First-principles data

DFT (LDA) gives InGaN2 in P3m1 (+3.6% shear strain between [0001] and [1-100]) a harmonic mean of the directional hole effective masses of 0.194 mₑ, a strain energy of 3.337 meV atom⁻¹ and a shear stress σs of 2.246 GPa.
DFT (PBEsol) gives theta-alumina (+4.5% uniaxial strain along [010]) a harmonic mean of the directional hole effective masses of 5.939 mₑ.
r2SCAN+D3(BJ) predicts that tetragonal ordered Ga0.875Al0.125P in P-4m2 (+2.4% biaxial strain in the (001) plane, other dimensions held) has an electron effective mass m* of 0.33 mₑ.
DFT (PBE) predicts that rhombohedral AlTa in R-3m has an electronic density of states near the Fermi level (within about 0.2 eV) of 0.644 states/eV per atom and a mean magnitude of the group velocity on the Fermi surface of 4.725 10⁵ m/s.
WC predicts that tetragonal Cu2MgO4 in I41/a (at 1.5 GPa) has a harmonic mean of the directional hole effective masses of 2.769 mₑ.
DFT (PBE) gives cubic Cd3Ta in Pm-3m an electronic density of states near the Fermi level (within about 0.2 eV) of 0.393 states/eV per atom, a mean magnitude of the group velocity on the Fermi surface of 5.114 10⁵ m/s, a GH of 47.23 GPa, a Young's modulus (Voigt–Reuss–Hill average) of 122.5 GPa, a c11 of 143.2 GPa and a c12 of 79.40 GPa.
PBE+SOC gives monoclinic Pt3IrGe4 in Pm (on the lattice of IrPt3Si4) an electronic density of states near the Fermi level (within about 0.2 eV) of 0.247 states/eV per atom.
r2SCAN+D3(BJ) gives stannite copper cadmium germanium selenide in I-42m (remark: doubtful: it includes the strain energy of another functional's geometry) a formation enthalpy of -0.4 eV per atom.
LAK predicts that rhombohedral manganese orthotellurate (Mn3TeO6) in R-3 (remark: not the ground state) has a largest local magnetic moment (spin contribution) of 4.536 μB.
PET-OMat-S+D3(BJ) (machine-learned potential) gives cubic potassium hexachlorohafnate (K2HfCl6) in Fm-3m (remark: without LO-TO splitting) a highest-frequency Γ mode without LO–TO splitting of 339 cm⁻¹.
PET-OMAD-S (machine-learned potential) gives GeSi5 in I-4m2 (at 4 GPa) (remark: without LO-TO splitting) a highest-frequency Γ mode without LO–TO splitting of 517 cm⁻¹.
AM05 gives C14 Fe2Sc in P63/mmc (no spin) (remark: doubtful: it includes the strain energy of another functional's geometry) a relative energy vs. the run started from ferromagnetic order of 91.10 meV per Fe atom.